First-principles data

* AbA AbA-stacked WSe2 bilayer at 0° twist, 4 GPa pressure applied perpendicular to the layers, first letter is the lowest site, anion sites in capitals: optB86b-vdW (remark: not checked against measurements; sensitive to the choice of valence shells) energy (enthalpy) relative to AbA BcB stacking 207.09 meV per unit cell, interlayer spacing between the facing atomic planes 3.421 Å
* intermediate structure of parallel bilayer MoS2 halfway between the AbA BcB and AbA CaC configurations, 0.5 GPa pressure applied perpendicular to the layers, first letter is the lowest site, anion sites in capitals: rev-vdW-DF2 (remark: not checked against measurements; sensitive to the choice of valence shells) energy (enthalpy) relative to AbA BcB stacking 19.35 meV per unit cell, interlayer spacing between the facing atomic planes 3.077 Å
* intermediate structure of parallel bilayer WS2 halfway between the AbA BcB and AbA CaC configurations, 4 GPa pressure applied perpendicular to the layers, first letter is the lowest site, anion sites in capitals: DFT (LDA) (remark: not checked against measurements) energy (enthalpy) relative to AbA BcB stacking 44.00 meV per unit cell, interlayer spacing between the facing atomic planes 2.744 Å
* parallel bilayer of MoSe2 with its upper layer shifted 5/12 of the cell's long diagonal from AbA AbA stacking, under a vertical pressure of 2 GPa, sites lettered from the bottom, anions in capitals, AbA BcB is at 1/3: r2SCAN+rVV10 (remark: not checked against measurements) energy (enthalpy) relative to AbA BcB stacking 15.27 meV per unit cell, interlayer spacing between the facing atomic planes 3.091 Å, electrostatic potential step (vacuum above minus below) -48.6 mV
* parallel bilayer of H-MoTe2 in AbA AbA stacking, 2 GPa pressure applied perpendicular to the layers, first letter is the lowest site, anion sites in capitals: HSE06-D3(BJ) on r2SCAN+rVV10 geometries (remark: not checked against measurements; sensitive to the layer spacing, which this method didn't relax) energy (enthalpy) relative to AbA BcB stacking 287.11 meV per unit cell